According to PBE, a neutral vacancy on the F sublattice (V_F) in ordered Rb0.5Na0.5F (R-3m) (28 atoms/cell) has a total magnetic moment per cell of 0.926 Bohr magnetons and a largest local spin magnetic moment μ_spin of 0.020 Bohr magnetons. According to r2SCAN, Ge substituting for Sb in In3P2Sb (P3m1) (1 in 4) (remark: doubtful: the moment doesn't fit the electron count, so bands are partly filled on this k-mesh) has a total magnetic moment per cell of 0.555 Bohr magnetons and a largest local spin magnetic moment μ_spin of 0.086 Bohr magnetons. According to PBE, B incorporated on the C sublattice (B_C) (site 4 of 4) in Si2C3 (I-4m2) (1/30 substitution) (remark: doubtful) has a total magnetic moment per cell of 0.450 Bohr magnetons and a largest local spin magnetic moment μ_spin of 0.060 Bohr magnetons. At the PBEsol level, C incorporated on the N sublattice (C_N) (site 2 of 4) in Si2GeN4 (P21/m) (1/16 substitution) shows a total magnetic moment per cell of 0.999 Bohr magnetons and a largest local spin magnetic moment μ_spin of 0.354 Bohr magnetons. According to PBEsol+U, Cl substituting for S in MnS (R-3m) (1 in 14) (remark: doubtful) has a total magnetic moment per cell of 0.007 Bohr magnetons and a largest local spin magnetic moment μ_spin of 4.398 Bohr magnetons. According to AM05, Au incorporated on the Cd sublattice (Au_Cd) (site 3 of 4) in Cd6SSe5 (R3) (1/12 substitution) (remark: doubtful) has a total magnetic moment per cell of 0.481 Bohr magnetons and a largest local spin magnetic moment μ_spin of 0.105 Bohr magnetons. At the PBE level, In incorporated on the Pb sublattice (In_Pb) in PTO (Cmm2) (doped with 16.7% indium and biaxially strained by +1% in the (110) plane) shows a total magnetic moment per cell of 1.001 Bohr magnetons. At the PBEsol level, Bi incorporated on the S sublattice (Bi_S) in lithium sulphide (Immm) (1-in-8 doping, with +3.6% equibiaxial strain parallel to (110)) (remark: doubtful: the moment doesn't fit the electron count, so bands are partly filled on this k-mesh) shows a total magnetic moment per cell of 0.781 Bohr magnetons and a largest local spin magnetic moment μ_spin of 0.348 Bohr magnetons. At the revTPSS level, Nb incorporated on the Hf sublattice (Nb_Hf) in hafnium orthosilicate (I41/amd) (1/6 substitution) shows a total magnetic moment per cell of 1 Bohr magnetons and a largest local spin magnetic moment μ_spin of 0.878 Bohr magnetons. According to vdW-DF-cx, the neutral H interstitial (H_i) in cubic perovskite STO (40 atoms/cell) has a total magnetic moment per cell of 1 Bohr magnetons and a largest local spin magnetic moment μ_spin of 0.305 Bohr magnetons. At the r2SCAN level, a neutral vacancy on the C sublattice (V_C) (site 7 of 8) in TiSiC2 (P1) (48 atoms/cell) (remark: doubtful: the moment doesn't fit the electron count, so bands are partly filled on this k-mesh) shows a total magnetic moment per cell of 1.75 Bohr magnetons and a largest local spin magnetic moment μ_spin of 0.183 Bohr magnetons. According to HSEsol, a neutral B vacancy in wurtzite BP (P63mc) (36-atom cell) (remark: doubtful) has a total magnetic moment per cell of 0.250 Bohr magnetons and a largest local spin magnetic moment μ_spin of 0.064 Bohr magnetons. According to PBEsol, a neutral vacancy on the Rb sublattice (V_Rb) in CsRbSnCl6 (F-43m) (36 atoms/cell) has a total magnetic moment per cell of 0.991 Bohr magnetons and a largest local spin magnetic moment μ_spin of 0.034 Bohr magnetons. At the PBE level, Ag incorporated on the Si sublattice (Ag_Si) in titanium orthosilicate (I-4) (1/4 substitution) shows a total magnetic moment per cell of 1 Bohr magnetons and a largest local spin magnetic moment μ_spin of 0.098 Bohr magnetons. According to PBEsol, a neutral vacancy on the Mg sublattice (V_Mg) in MgZn2S3 (P3m1) (24 atoms/cell) (remark: doubtful: the moment doesn't fit the electron count, so bands are partly filled on this k-mesh) has a total magnetic moment per cell of 1.038 Bohr magnetons and a largest local spin magnetic moment μ_spin of 0.168 Bohr magnetons. At the PBE level, a neutral In-on-P antisite defect (In_P) in In3AlGa2P3As3 (P31m) (36 atoms/cell) (remark: doubtful: the moment doesn't fit the electron count, so bands are partly filled on this k-mesh) shows a total magnetic moment per cell of 0.744 Bohr magnetons and a largest local spin magnetic moment μ_spin of 0.049 Bohr magnetons. At the LDA level, a neutral vacancy on the Hf sublattice (V_Hf) in ordered Hf0.25Zr0.5Ti0.25O2 (I-4) (48 atoms/cell) shows a total magnetic moment per cell of 4 Bohr magnetons and a largest local spin magnetic moment μ_spin of 0.446 Bohr magnetons. According to PBE, a neutral vacancy on the Mg sublattice (V_Mg) in ordered MgS0.5Se0.5 (P-4m2) (32 atoms/cell) has a total magnetic moment per cell of 2.001 Bohr magnetons and a largest local spin magnetic moment μ_spin of 0.299 Bohr magnetons. At the r2SCAN level, a neutral As vacancy (next to 2 Al) in Ba3AlAs3 (Cmce) (28-atom cell) (remark: doubtful: the moment doesn't fit the electron count, so bands are partly filled on this k-mesh) shows a total magnetic moment per cell of 0.667 Bohr magnetons and a largest local spin magnetic moment μ_spin of 0.030 Bohr magnetons. According to LDA, Ag incorporated on the Si sublattice (Ag_Si) (site 1 of 2) in ordered Ge0.25Si0.75O2 (Cmmm) (1/6 substitution) (remark: doubtful) has a total magnetic moment per cell of 0.500 Bohr magnetons and a largest local spin magnetic moment μ_spin of 0.178 Bohr magnetons. At the PBE level, Cd incorporated on the Al sublattice (Cd_Al) in GaAlO3 (P-1) (1/6 substitution) shows a total magnetic moment per cell of 1 Bohr magnetons and a largest local spin magnetic moment μ_spin of 0.132 Bohr magnetons. According to PBE, Sb substituting for Si in beta-Si3N4 (P63/m) (1 in 12) (remark: doubtful) has a total magnetic moment per cell of 0.500 Bohr magnetons and a largest local spin magnetic moment μ_spin of 0.089 Bohr magnetons. According to LDA, a neutral P vacancy in B4PN3 (P-43m) (64-atom cell) (remark: doubtful) has a total magnetic moment per cell of 0.192 Bohr magnetons and a largest local spin magnetic moment μ_spin of 0.016 Bohr magnetons. At the PBE level, a neutral vacancy on the O sublattice (V_O) (site 2 of 4) in KLaTi2O6 (Cm) (30 atoms/cell) (remark: doubtful: the moment doesn't fit the electron count, so bands are partly filled on this k-mesh) shows a total magnetic moment per cell of 1.25 Bohr magnetons and a largest local spin magnetic moment μ_spin of 0.109 Bohr magnetons. At the r2SCAN level, a neutral Al self-interstitial (Al_i) in aluminium selenide (R3) (40 atoms/cell) (remark: doubtful) shows a total magnetic moment per cell of 1 Bohr magnetons. According to PBEsol, a neutral H self-interstitial (H_i) in lithium hydrogen sulfide (Ama2) (48 atoms/cell) has a total magnetic moment per cell of 0.968 Bohr magnetons and a largest local spin magnetic moment μ_spin of 0.291 Bohr magnetons. According to PBEsol, a neutral vacancy on the Li sublattice (V_Li) (site 3 of 6) in Li6SbAsO8 (P2) (32 atoms/cell) has a total magnetic moment per cell of 0.999 Bohr magnetons and a largest local spin magnetic moment μ_spin of 0.165 Bohr magnetons. At the PBEsol level, B incorporated on the Si sublattice (B_Si) in SiCO4 (C2221) (1/4 substitution) shows a total magnetic moment per cell of 1 Bohr magnetons and a largest local spin magnetic moment μ_spin of 0.196 Bohr magnetons. At the r2SCAN level, Ta incorporated on the Zr sublattice (Ta_Zr) in zirconium dioxide (P42/nmc) (25% Ta doping) shows a total magnetic moment per cell of 1 Bohr magnetons and a largest local spin magnetic moment μ_spin of 0.701 Bohr magnetons. According to HSE06, a neutral Cu-on-Sb antisite defect (Cu_Sb) in CuMnSb (I-4m2) (24 atoms/cell) has a total magnetic moment per cell of 0.070 Bohr magnetons and a largest local spin magnetic moment μ_spin of 4.342 Bohr magnetons. At the r2SCAN level, a neutral vacancy on the Th sublattice (V_Th) in thoria (Pnma) (24 atoms/cell) shows a total magnetic moment per cell of 4 Bohr magnetons and a largest local spin magnetic moment μ_spin of 0.868 Bohr magnetons. At the vdW-DF-cx level, a neutral vacancy on the Cd sublattice (V_Cd) in orthorhombic cadmium orthostannate (28 atoms/cell) shows a total magnetic moment per cell of 1.995 Bohr magnetons and a largest local spin magnetic moment μ_spin of 0.286 Bohr magnetons.